{"formula": "reaction of PtCl2(CO)2 with SiH4 to form Pt(SiH3)Cl(CO)2 and HCl in the gas phase", "xc": "ωB97X-D3(BJ)", "ΔS of reaction at 1 bar and 298 K [J/(mol K)]": 15.0, "ΔZPE_rxn [kJ/mol]": -2.5}